Relaxed structures from a DFT study of interstitial Cu at the P core of the 30° Shockley partial in BP (F-43m)

They can include metastable forms and reference structures, such as a clean host or a free molecule. Learned potentials proposed many of the starting structures, and made any amorphous part.

The defect in the dipole's cell (B288CuP288, charge -1), relaxed in r2SCAN:
577
Lattice="17.1489 -15.7539 0.7958 16.2748 15.7539 -0.6512 0 0 12.8304" pbc="T T T"
P 10.008 7.536 -0.249
B 11.88 8.188 -0.157
B 23 8.205 -0.194
P 13.774 4.908 -0.103
P 19.34 4.914 -0.083
B 15.628 5.562 -0.082
B 21.177 5.578 -0.125
P 15.612 7.527 -0.095
P 21.161 7.534 -0.134
B 17.466 8.18 -0.09
P 17.473 10.144 -0.068
P 11.895 10.164 -0.137
B 13.77 10.807 -0.077
B 19.325 10.796 -0.085
P 17.55 2.291 -0.015
B 13.821 2.943 -0.049
B 19.383 2.952 -0.04
P 13.815 12.774 -0.013
P 19.357 12.76 -0.034
B 15.687 13.431 0.012
P 10.284 -0.356 0.124
P 15.802 -0.331 0.082
B 12.106 0.312 0.083
B 17.629 0.326 0.063
B 10.357 -2.321 0.238
B 21.473 -2.28 0.211
P 23.421 -5.55 0.36
B 8.567 -4.959 0.387
B 25.291 -4.866 0.448
P 8.544 -3.009 0.383
P 25.294 -2.861 0.406
P 6.722 -5.606 0.473
Cu 7.481 0.036 0.489
B 4.931 -2.341 0.576
B 27.21 -2.254 0.729
P 4.989 -0.359 0.72
B 3.185 0.331 0.778
P 32.954 -0.336 0.927
B 31.142 0.335 0.97
P 3.361 2.306 0.954
B 5.261 2.946 1.03
P 27.365 -0.283 1.089
P 5.306 4.918 1.099
B 27.601 3.024 1.228
P 27.622 4.965 1.256
B 7.191 5.545 1.251
B 9.071 8.209 1.321
P 9.137 2.241 1.432
P 25.769 2.396 1.411
P 10.964 4.897 1.423
B 23.938 5.613 1.373
P 23.927 7.555 1.379
B 11.004 2.926 1.488
B 22.145 2.97 1.504
P 16.564 4.907 1.53
P 22.109 4.93 1.465
B 12.827 5.56 1.481
B 18.409 5.563 1.521
P 12.816 7.531 1.464
P 18.39 7.523 1.51
B 14.68 8.182 1.505
B 20.234 8.177 1.483
P 14.691 10.15 1.528
P 20.234 10.131 1.503
B 16.553 10.802 1.546
B 20.41 0.334 1.641
P 14.769 2.286 1.578
P 20.321 2.299 1.564
B 16.611 2.944 1.576
P 16.592 12.768 1.603
B 18.45 13.427 1.596
B 16.821 -12.771 1.746
P 13.039 -0.341 1.701
P 18.581 -0.328 1.67
P 24.077 -0.274 1.667
B 9.311 0.292 1.725
B 14.866 0.322 1.674
P 14.965 -13.433 1.753
P 16.868 -10.807 1.805
B 18.729 -10.153 1.822
P 18.747 -8.186 1.846
B 15.038 -7.529 1.841
P 15.024 -5.569 1.83
B 16.869 -4.913 1.82
P 11.285 -2.97 1.839
P 16.827 -2.95 1.773
B 13.115 -2.304 1.783
B 18.67 -2.293 1.771
B 13.188 -10.138 1.852
P 13.193 -8.184 1.869
B 20.61 -7.535 1.887
P 20.604 -5.564 1.87
B 11.322 -4.931 1.881
B 22.465 -4.902 1.928
P 22.433 -2.928 1.862
B 24.285 -2.232 1.921
P 24.355 -8.215 2.027
B 9.501 -7.556 1.961
P 9.491 -5.611 1.966
B 25.763 0.537 1.986
P 26.234 -5.552 2.096
B 5.798 -4.974 2.105
B 7.632 -2.428 2.057
P 5.806 -3.029 2.151
B 28.117 -4.922 2.252
P 28.154 -2.95 2.32
B 30.054 -2.314 2.395
P 2.261 -0.339 2.372
B 0.442 0.331 2.415
B 5.917 0.305 2.37
P 7.654 -0.549 2.571
P 30.238 -0.334 2.559
B 28.462 0.337 2.635
P 6.187 2.264 2.647
P 28.513 2.331 2.776
B 8.122 2.863 2.943
P 8.13 4.865 2.904
B 26.702 5.619 2.88
B 24.842 3.117 2.977
P 24.843 5.018 2.971
B 10.005 5.545 2.991
P 10.006 7.535 2.96
B 23.004 8.18 3.014
P 11.968 2.269 3.138
P 23.059 2.336 3.112
P 13.772 4.905 3.104
P 19.343 4.91 3.123
B 15.626 5.561 3.125
B 21.181 5.571 3.082
P 15.61 7.525 3.113
P 21.161 7.525 3.073
B 11.878 8.188 3.053
B 17.463 8.178 3.118
P 17.47 10.142 3.14
P 11.892 10.166 3.074
B 13.767 10.807 3.134
B 19.32 10.795 3.124
B 23.094 0.356 3.217
P 17.555 2.29 3.19
B 13.818 2.94 3.158
B 19.389 2.949 3.166
P 13.808 12.775 3.2
P 19.348 12.759 3.178
B 15.68 13.431 3.225
P 17.723 -13.438 3.338
P 15.815 -0.332 3.285
P 21.308 -0.315 3.279
B 12.104 0.305 3.297
B 17.646 0.326 3.267
B 14.072 -12.761 3.384
B 19.596 -12.777 3.363
P 14.103 -10.8 3.436
P 19.65 -10.811 3.427
B 15.952 -10.147 3.418
P 15.964 -8.185 3.44
B 17.816 -7.531 3.445
P 17.805 -5.567 3.432
B 14.094 -4.918 3.433
P 14.054 -2.957 3.388
P 19.617 -2.948 3.399
B 15.889 -2.296 3.365
B 21.462 -2.279 3.421
P 10.275 -0.362 3.364
B 21.525 -10.167 3.487
P 10.43 -8.197 3.544
P 21.546 -8.191 3.507
B 12.27 -7.534 3.484
P 12.256 -5.58 3.474
B 19.658 -4.913 3.453
B 10.353 -2.335 3.452
B 23.418 -7.54 3.597
P 23.423 -5.551 3.566
B 8.577 -5.005 3.609
P 8.556 -3.075 3.614
P 25.306 -2.874 3.607
P 6.724 -5.627 3.682
B 25.296 -4.871 3.653
B 4.916 -2.34 3.793
B 27.234 -2.266 3.918
P 4.975 -0.351 3.939
B 25.799 0.532 3.873
B 3.179 0.329 4
P 27.475 -0.297 4.188
P 32.935 -0.335 4.156
B 31.117 0.334 4.202
P 3.36 2.308 4.165
B 5.259 2.954 4.239
P 5.304 4.923 4.309
B 27.616 3.029 4.405
P 25.794 2.39 4.475
P 27.627 4.966 4.454
B 7.189 5.549 4.46
B 9.07 8.211 4.531
P 9.127 2.221 4.642
P 10.96 4.891 4.63
B 23.937 5.61 4.608
P 23.929 7.548 4.606
B 10.996 2.914 4.696
B 22.141 2.97 4.722
P 16.565 4.907 4.737
P 22.107 4.928 4.682
B 12.825 5.556 4.688
B 18.409 5.562 4.727
P 12.815 7.527 4.671
P 18.389 7.521 4.717
B 14.679 8.179 4.712
B 20.233 8.174 4.689
P 14.691 10.146 4.735
P 20.231 10.127 4.709
P 24.182 -0.269 4.763
P 14.773 2.286 4.783
P 20.318 2.298 4.78
B 16.614 2.944 4.782
B 16.551 10.799 4.753
P 16.588 12.765 4.811
B 18.441 13.426 4.805
P 13.059 -0.343 4.9
P 18.574 -0.329 4.893
B 14.88 0.322 4.875
B 20.395 0.333 4.87
P 14.959 -13.433 4.967
B 16.817 -12.77 4.959
P 16.865 -10.806 5.014
B 18.727 -10.151 5.031
B 15.039 -7.529 5.048
P 15.025 -5.57 5.037
B 16.87 -4.914 5.027
P 11.299 -2.981 5.044
P 16.828 -2.951 4.981
B 13.125 -2.308 4.988
B 18.669 -2.293 4.981
B 9.31 0.275 4.981
B 13.191 -10.137 5.056
P 13.196 -8.184 5.075
P 18.746 -8.184 5.054
B 20.611 -7.532 5.095
P 20.606 -5.56 5.077
B 11.329 -4.943 5.087
B 22.47 -4.897 5.134
P 22.444 -2.92 5.066
B 24.308 -2.225 5.112
P 24.354 -8.213 5.235
B 9.509 -7.579 5.172
P 9.506 -5.647 5.174
P 26.231 -5.549 5.306
B 5.796 -4.984 5.31
B 7.634 -2.451 5.259
P 5.799 -3.04 5.356
B 28.111 -4.917 5.464
P 28.144 -2.94 5.536
B 30.038 -2.308 5.609
P 7.629 -0.547 5.622
P 2.251 -0.339 5.579
B 0.447 0.333 5.62
B 5.909 0.308 5.553
P 30.152 -0.323 5.794
P 6.188 2.268 5.848
B 28.31 0.361 5.873
P 28.467 2.339 5.988
B 8.125 2.871 6.147
P 8.13 4.869 6.11
B 26.711 5.597 6.088
B 24.904 2.962 6.177
P 24.876 4.933 6.175
B 10.006 5.546 6.197
P 10.007 7.535 6.166
B 22.999 8.191 6.22
P 11.98 2.274 6.341
P 23.085 2.315 6.314
P 13.775 4.908 6.311
P 19.34 4.912 6.332
B 15.629 5.562 6.332
B 21.177 5.574 6.29
P 15.611 7.526 6.32
P 21.16 7.528 6.281
B 11.879 8.187 6.259
B 17.464 8.178 6.325
P 17.469 10.141 6.348
P 11.894 10.163 6.279
B 13.768 10.806 6.339
B 19.319 10.793 6.33
B 23.228 0.359 6.399
P 17.552 2.29 6.399
B 13.826 2.943 6.364
B 19.384 2.951 6.375
P 13.811 12.773 6.403
P 19.342 12.757 6.383
B 15.681 13.43 6.429
P 17.726 -13.436 6.546
P 15.812 -0.333 6.495
P 21.38 -0.318 6.468
B 12.144 0.312 6.49
B 17.635 0.325 6.477
B 14.05 -12.767 6.595
B 19.597 -12.773 6.571
P 14.094 -10.803 6.645
P 19.65 -10.808 6.635
B 15.947 -10.149 6.627
P 15.962 -8.185 6.649
P 17.806 -5.566 6.64
B 14.096 -4.921 6.641
P 14.057 -2.96 6.596
P 19.622 -2.945 6.606
B 15.89 -2.297 6.572
B 21.473 -2.28 6.626
P 10.346 -0.365 6.554
B 21.524 -10.164 6.696
P 21.546 -8.189 6.715
B 12.271 -7.542 6.692
B 17.816 -7.531 6.653
P 12.259 -5.586 6.683
B 19.66 -4.911 6.661
B 10.374 -2.344 6.653
P 10.432 -8.215 6.754
B 23.418 -7.538 6.806
P 23.421 -5.549 6.775
B 8.588 -5.033 6.794
P 8.583 -3.117 6.79
P 25.294 -2.861 6.822
P 6.725 -5.626 6.886
B 25.291 -4.865 6.863
B 4.908 -2.344 6.992
B 27.21 -2.253 7.144
P 4.95 -0.346 7.122
B 3.16 0.333 7.2
P 32.942 -0.335 7.346
B 31.135 0.336 7.388
P 3.358 2.31 7.372
B 5.264 2.949 7.446
P 27.365 -0.283 7.505
P 5.305 4.92 7.515
B 27.601 3.023 7.646
P 27.622 4.964 7.675
B 7.19 5.55 7.667
B 9.071 8.21 7.736
P 9.149 2.236 7.836
P 25.769 2.396 7.827
P 10.967 4.899 7.835
B 23.938 5.608 7.789
P 23.93 7.548 7.795
B 11.009 2.928 7.899
B 22.145 2.968 7.92
P 16.566 4.908 7.945
P 22.109 4.927 7.881
B 12.829 5.561 7.895
B 18.41 5.563 7.936
P 12.817 7.532 7.879
P 18.391 7.523 7.925
B 14.68 8.182 7.92
B 20.235 8.177 7.897
P 14.69 10.15 7.944
P 20.236 10.132 7.915
P 7.667 -0.55 8.046
P 14.775 2.287 7.992
P 20.322 2.298 7.979
B 16.615 2.946 7.991
B 16.551 10.802 7.961
P 16.588 12.768 8.019
B 18.442 13.427 8.012
P 13.066 -0.342 8.11
P 18.582 -0.328 8.087
P 24.077 -0.274 8.083
B 9.391 0.289 8.12
B 14.884 0.323 8.085
B 20.411 0.334 8.057
P 14.962 -13.433 8.17
B 16.817 -12.769 8.163
P 16.865 -10.805 8.221
B 18.726 -10.151 8.239
P 15.025 -5.57 8.247
B 16.87 -4.913 8.236
P 16.828 -2.95 8.189
B 13.128 -2.308 8.194
B 18.671 -2.293 8.187
B 13.188 -10.139 8.269
P 13.194 -8.185 8.287
P 18.745 -8.184 8.262
B 15.039 -7.529 8.258
B 20.608 -7.532 8.303
P 20.603 -5.562 8.286
B 11.332 -4.944 8.294
B 22.464 -4.901 8.344
P 11.305 -2.984 8.252
P 22.433 -2.928 8.278
B 24.285 -2.232 8.337
P 24.354 -8.212 8.442
B 9.51 -7.578 8.376
P 9.507 -5.644 8.379
B 7.659 -2.452 8.385
B 25.763 0.537 8.403
P 26.234 -5.551 8.511
B 5.803 -4.978 8.513
P 5.814 -3.031 8.547
B 28.117 -4.922 8.667
P 28.153 -2.949 8.736
B 5.998 0.291 8.695
B 30.053 -2.314 8.811
P 2.248 -0.339 8.786
B 0.434 0.332 8.831
P 30.236 -0.334 8.977
P 6.216 2.254 9.04
B 28.461 0.337 9.053
P 28.512 2.331 9.193
B 8.139 2.866 9.347
P 8.136 4.867 9.313
B 26.702 5.62 9.301
B 24.842 3.118 9.394
P 24.843 5.019 9.389
B 10.01 5.548 9.404
P 10.008 7.537 9.374
B 23.006 8.183 9.426
P 11.978 2.276 9.547
P 23.059 2.336 9.529
P 13.776 4.909 9.518
P 19.344 4.911 9.539
B 15.629 5.563 9.54
B 21.182 5.573 9.497
P 15.612 7.527 9.528
P 21.163 7.528 9.488
B 11.879 8.19 9.468
B 17.466 8.181 9.532
P 11.893 10.167 9.489
B 19.325 10.798 9.536
B 23.093 0.356 9.633
P 17.555 2.29 9.607
B 13.824 2.944 9.572
B 19.389 2.949 9.582
P 17.473 10.144 9.554
B 13.767 10.808 9.55
P 13.809 12.776 9.616
P 19.357 12.763 9.585
B 15.681 13.431 9.642
P 10.32 -0.36 9.734
P 15.815 -0.331 9.704
P 21.308 -0.315 9.696
B 12.126 0.312 9.687
B 17.646 0.326 9.685
P 17.721 -13.437 9.753
B 14.071 -12.761 9.801
B 19.595 -12.774 9.778
P 19.649 -10.809 9.842
B 15.951 -10.146 9.835
P 17.805 -5.566 9.849
P 14.055 -2.957 9.807
P 19.616 -2.948 9.816
B 10.371 -2.333 9.849
B 15.89 -2.296 9.782
B 21.461 -2.279 9.837
P 14.102 -10.8 9.853
B 21.524 -10.164 9.901
P 15.963 -8.184 9.857
P 21.546 -8.189 9.921
B 12.27 -7.534 9.903
B 17.816 -7.53 9.862
P 12.256 -5.58 9.893
B 14.094 -4.917 9.85
B 19.657 -4.912 9.87
P 10.43 -8.196 9.967
B 23.418 -7.539 10.012
P 23.423 -5.55 9.981
B 8.582 -5.001 9.988
P 8.572 -3.067 9.974
P 25.306 -2.874 10.023
P 6.729 -5.624 10.09
B 25.296 -4.871 10.068
B 4.931 -2.34 10.191
B 27.234 -2.266 10.334
P 5.02 -0.352 10.303
B 25.798 0.532 10.29
B 3.203 0.324 10.384
P 27.474 -0.297 10.604
P 32.936 -0.335 10.573
B 31.118 0.334 10.62
P 3.367 2.303 10.571
B 5.266 2.948 10.632
P 5.308 4.92 10.714
B 27.615 3.03 10.823
P 25.794 2.391 10.892
P 27.626 4.968 10.873
B 7.192 5.548 10.871
B 9.071 8.211 10.945
P 9.149 2.234 11.039
P 10.968 4.899 11.043
B 23.937 5.616 11.024
P 23.927 7.557 11.023
B 11.007 2.928 11.108
B 22.141 2.972 11.138
P 22.108 4.931 11.098
B 12.83 5.561 11.103
B 18.41 5.564 11.142
P 12.818 7.531 11.086
P 18.392 7.525 11.131
B 14.681 8.182 11.127
B 20.236 8.179 11.103
P 20.238 10.135 11.121
P 7.65 -0.538 11.186
P 24.182 -0.269 11.179
P 14.771 2.288 11.199
P 20.318 2.299 11.196
B 16.613 2.945 11.198
P 16.566 4.909 11.152
P 14.694 10.148 11.15
B 16.556 10.801 11.168
P 16.597 12.767 11.225
B 18.455 13.427 11.217
P 13.044 -0.339 11.319
P 18.572 -0.328 11.311
B 9.385 0.287 11.305
B 14.87 0.324 11.293
B 20.394 0.334 11.287
P 14.959 -13.434 11.384
B 16.817 -12.771 11.375
P 16.866 -10.806 11.43
B 18.727 -10.152 11.447
B 16.868 -4.913 11.444
P 16.826 -2.95 11.399
B 13.118 -2.304 11.404
B 18.668 -2.293 11.398
B 13.19 -10.136 11.473
P 13.194 -8.182 11.494
P 18.747 -8.185 11.47
B 15.039 -7.528 11.465
B 20.611 -7.532 11.51
P 15.024 -5.568 11.455
P 20.607 -5.56 11.493
B 11.324 -4.931 11.503
B 22.47 -4.897 11.55
P 11.289 -2.971 11.461
P 22.444 -2.92 11.482
B 24.308 -2.225 11.527
P 24.355 -8.213 11.649
B 9.501 -7.553 11.59
P 9.492 -5.608 11.591
B 7.657 -2.427 11.592
P 26.232 -5.549 11.721
B 5.804 -4.971 11.72
P 5.822 -3.024 11.752
B 28.112 -4.917 11.879
B 5.946 0.321 11.928
P 28.144 -2.94 11.952
B 30.039 -2.308 12.025
P 2.279 -0.34 11.982
B 0.465 0.331 12.029
P 30.154 -0.324 12.21
P 6.189 2.282 12.249
B 28.311 0.361 12.289
P 28.468 2.338 12.404
B 8.132 2.872 12.55
P 8.135 4.87 12.521
B 26.708 5.607 12.504
B 24.903 2.965 12.592
P 24.875 4.938 12.591
B 10.01 5.547 12.612
P 23.085 2.316 12.729
B 23.228 0.36 12.814
P 11.973 2.275 12.759
P 21.38 -0.317 12.883
P 17.732 -13.438 12.958
B 14.051 -12.767 13.01
B 19.603 -12.777 12.981
P 19.653 -10.812 13.047
B 15.948 -10.149 13.043
P 14.048 -2.956 13.014
P 19.622 -2.944 13.021
B 15.884 -2.296 12.989
P 14.095 -10.803 13.06
B 21.528 -10.17 13.107
P 15.962 -8.185 13.064
P 21.548 -8.193 13.129
B 12.267 -7.535 13.109
B 17.816 -7.531 13.069
P 12.251 -5.578 13.099
P 17.806 -5.566 13.056
B 14.09 -4.917 13.057
B 19.66 -4.911 13.076
P 10.426 -8.199 13.17
B 23.419 -7.54 13.22
